| formula | method | remark | LO phonon at Γ [cm⁻¹] |
|---|---|---|---|
| cubic SrTiO3 | revPBE | the highest of several | 711 |